Simulation summary

formula & space group & system & functional & remark & result \\
\hline
Nb1 S2 Se2 W1 & P3m1 & -2.4% biaxial strain in the (0001) plane, other dimensions held & GFN1-xTB (tight binding) & - & density of electronic states g(E) within roughly 0.2 eV on either side of the Fermi level 0.753 states/eV per atom; energy relative to the unstrained structure 10.88 meV atom⁻¹; avg. in-plane stress (+ = tension) -4.489 GPa \\
P1 W1 & P-6m2 & - & PW91 & - & density of electronic states g(E) within roughly 0.2 eV on either side of the Fermi level 0.399 states/eV per atom; Fermi velocity averaged over the Fermi surface 6.579 10⁵ m/s \\
In4 Se3 & R-3m & on the lattice of Bi4Se3 & SCAN & - & density of electronic states g(E) within roughly 0.2 eV on either side of the Fermi level 0.402 states/eV per atom \\
C3 Nb2 Ta1 & P-3m1 & - & PBE & - & density of electronic states g(E) within roughly 0.2 eV on either side of the Fermi level 0.318 states/eV per atom \\
Ru2CoNi & P3m1 & - & BLYP & - & density of electronic states g(E) within roughly 0.2 eV on either side of the Fermi level 1.200 states/eV per atom; Fermi velocity averaged over the Fermi surface 3.148 10⁵ m/s; spin polarization near the Fermi level -19.11 %; maximum site-projected spin moment 1.399 μB \\
Cr1 Mo1 N2 & Pmm2 & -1.5% biaxial strain in the (001) plane & r2SCAN & - & density of electronic states g(E) within roughly 0.2 eV on either side of the Fermi level 0.581 states/eV per atom; Fermi velocity averaged over the Fermi surface 3.689 10⁵ m/s \\
Se3 Sn1 Te1 Zr1 & P3m1 & - & PBE+D3(BJ) & - & density of electronic states g(E) within roughly 0.2 eV on either side of the Fermi level 0.149 states/eV per atom \\
Co1 Ge2 Mn2 Zn1 & P-6m2 & - & PBEsol & - & density of electronic states g(E) within roughly 0.2 eV on either side of the Fermi level 0.576 states/eV per atom; spin polarization near the Fermi level 0.66 %; maximum site-projected spin moment 2.538 μB \\
TiWCN & R3m & at 12 GPa & WC & - & density of electronic states g(E) within roughly 0.2 eV on either side of the Fermi level 0.329 states/eV per atom; Fermi velocity averaged over the Fermi surface 6.441 10⁵ m/s \\
C1 Cr2 N1 Nb2 & P4mm & -1.5% biaxial strain in the (001) plane & r2SCAN & - & density of electronic states g(E) within roughly 0.2 eV on either side of the Fermi level 0.356 states/eV per atom; energy relative to the unstrained structure 11.16 meV atom⁻¹; avg. in-plane stress (+ = tension) -10.97 GPa \\
Bi2 In5 P3 & I-4m2 & - & PBEsol & doubtful & density of electronic states g(E) within roughly 0.2 eV on either side of the Fermi level 0.038 states/eV per atom \\
Co1 Pt1 W2 & Pmm2 & at 4 GPa & revTPSS & - & density of electronic states g(E) within roughly 0.2 eV on either side of the Fermi level 0.549 states/eV per atom; Fermi velocity averaged over the Fermi surface 4.614 10⁵ m/s \\